Simulation summary

beta-Si3N4, P replacing Si, charge +1, atom: N with 1 P at 1.65 Å and 2 Si at 1.78 Å, 1.7 Å from the defect; r2SCAN ΔSCF (remark: such values missed their lab check); N 1s core-level shift relative to the same site in the perfect crystal 1.43 eV; ΔEB(N 1s) relative to the perfect-crystal N site average 1.13 eV; N 1s initial-state CLS vs. the equivalent site in defect-free bulk 1.52 eV; final-state term of the N 1s CLS (referenced to the equivalent site in the defect-free bulk) -0.09 eV
amorphous SiO2 surface at a coverage of 4.1 Si-CH3 groups per nm², N atom (in a molecule with no bond to the surface; bonded to 2 C and Zr; one of 4 alike) of intact adsorbed Zr(NEtMe)4, coverage 0.69 per nm²; HSE06 ΔSCF on r2SCAN+rVV10 geometries (remark: not checked against measurements; one small patch, and a learned potential made the glass); N 1s core-level shift with respect to N bound to 2 C and Zr in gaseous Zr(NEtMe)4 -0.86 eV
bare amorphous InGaZnO4, N atom (bonded to 2 C and Hf, and to In of the surface) of intact adsorbed Hf(NMe2)4, coverage 0.86 per nm²; PBEsol ΔSCF on r2SCAN+rVV10 geometries (remark: not checked against measurements; one small patch, and a learned potential made the glass; partly dissociated, with a bond stretched by over 18%); core-level shift (CLS) of N 1s referenced to the N atom with 2 C and one Hf as nearest neighbors in an isolated Hf(NMe2)4 molecule 0.87 eV
epitaxial Al0.25Ga0.75N on GaN(0001) with no misfit strain relaxation, N atom (bonded to 1 H at 1.01 Å and 3 Ga at 1.95 Å; bonded to the added H; 3.7 Å into the Al0.25Ga0.75N from the interface at the Ga face (0001) of GaN) at interstitial H (charge +1; 2.7 Å into the Al0.25Ga0.75N from the interface at the Ga face (0001) of GaN) in a stack; PBEsol ΔSCF on HSE06 geometries (remark: atoms' shifts narrowly missed their lab check; one small model of the interface; the alloy is an ordered stand-in); N 1s BE shift vs. the same atom without the defect 1.12 eV; initial-state term of ΔEB(N 1s) relative to the same atom in the defect-free model 0.84 eV; final-state contribution to the N 1s core-level shift relative to the same atom without the defect 0.28 eV
wurtzite GaN, N monovacancy neighboring B replacing Ga, charge +3, atom: N with 1 B at 1.52 Å and 3 Ga at 2.03 to 2.06 Å, 1.5 Å from the defect; HSE06 ΔSCF on r2SCAN geometries (remark: such values missed their lab check); ΔBE(N 1s) vs. defect-free bulk 1.60 eV
bare NiAl(110) surface, N atom (bonded to 2 C and Zr, and to Al of the surface; one of 2 alike) of intact adsorbed Zr(NMe2)4, coverage 1.08 per nm²; r2SCAN ΔSCF on r2SCAN+rVV10 geometries (remark: not checked against measurements); N 1s BE shift (adsorbate-free surface WF added, ref. N bonded to 2 C and Zr in TDMAZ gas) 0.07 eV; initial-state part of the N 1s shift (relative to N bonded to 2 C and Zr in gaseous Zr(NMe2)4, after adding the adsorbate-free surface's work function) 1.87 eV; final-state (screening) part of the N 1s shift (relative to N bonded to 2 C and Zr in gaseous Zr(NMe2)4, after adding the adsorbate-free surface's work function) -1.80 eV
hydroxylated monoclinic HfO2 (-111) facet with 2.3 terminal OH and 2.3 μ-OH groups per nm², N atom (bonded to H, N and C; donating an H bond to O) of intact adsorbed benzotriazole, coverage 0.76 per nm²; r2SCAN ΔSCF on r2SCAN+rVV10 geometries (remark: not checked against measurements); core-level N 1s binding-energy shift (relative to N bonded to H, C and N in gaseous benzotriazole) -1.05 eV; initial-state part of the N 1s shift (relative to N bonded to H, C and N in gaseous benzotriazole) 0.26 eV; final-state (screening) part of the N 1s shift (relative to N bonded to H, C and N in gaseous benzotriazole) -1.31 eV
bare Ru(0001), N atom (in H3N2; bonded to H and N, and to 2 Ru of the surface) of the adsorbed product of the step N2H4 → NHNH2* + H* (N2H4 dissociates at a bond to H), coverage 0.99 per nm²; r2SCAN ΔSCF on r2SCAN+rVV10 geometries (remark: not checked against measurements; the product may have lower forms); N 1s CLS (reference: N bonded to 2 H and N in N2H4 gas, adsorbate-free surface WF added) -1.69 eV; initial-state term of ΔEB(N 1s) relative to N bonded to 2 H and N in gaseous N2H4 (adsorbate-free work function φ added to the surface EB) 2.61 eV; final-state contribution to the N 1s core-level shift relative to N bonded to 2 H and N in gas-phase N2H4 after adding the work function of the adsorbate-free surface -4.30 eV
Ge(100)-(2×1) with one OH and one H coadsorbed on each dimer in a non-alternating arrangement along the row, N atom (in C6H18HfN3; bonded to 2 C and Hf; one of 3 alike) of the adsorbed product of the step O-H* + Hf(NMe2)4 → O-Hf(NMe2)3* + HNMe2, coverage 0.78 per nm²; r2SCAN ΔSCF on r2SCAN+rVV10 geometries (remark: not checked against measurements; the product may have lower forms); core-level shift (CLS) of N 1s referenced to the N atom with 2 C and one Hf as nearest neighbors in an isolated Hf(NMe2)4 molecule -0.40 eV; initial-state contribution to the N 1s core-level shift relative to N bonded to 2 C and Hf in gas-phase Hf(NMe2)4 0.58 eV; electronic relaxation contribution to the nitrogen 1s core-electron binding energy shift relative to N bound to 2 C and Hf in gas-phase Hf[N(CH3)2]4 -0.98 eV
diamond cubic Si (Fd-3m), interstitial N, charge -1, atom: N with 2 Si at 1.64 Å, part of the defect; r2SCAN ΔSCF (remark: such values missed their lab check; one k-point can split like atoms by about 0.3 eV); N 1s XPS chemical shift vs. N on the Si site (q = -1) -2.44 eV; initial-state contribution to the N 1s core-level shift relative to substitutional N on the Si site in charge state -1 -2.40 eV; final-state contribution to the N 1s core-level shift relative to N on the Si site in charge state -1 -0.04 eV
wurtzite AlN (P63mc), Y on Al's site, charge 0, atom: N with 4 Al at 1.92 to 1.95 Å and 1 Y at 2.92 Å, 2.9 Å from the defect; PBEsol ΔSCF on r2SCAN geometries (remark: such values missed their lab check); ΔBE(N 1s) vs. defect-free bulk 0.29 eV
SiO2/Si3N4 interface model 2, N atom (bonded to 4 Si at 1.80 to 2.03 Å; 2.0 Å from the defect's centre; 5.5 Å into the amorphous Si3N4 from the interface) at a Si dangling bond (backed by three N) (charge +1; 6.4 Å into the amorphous Si3N4 from the interface) in a stack; r2SCAN ΔSCF on HSE06 geometries (remark: atoms' shifts narrowly missed their lab check; one small model of the interface); core-level shift (CLS) of N 1s from its mean binding energy inside the pristine (defect-free) amorphous Si3N4 2.03 eV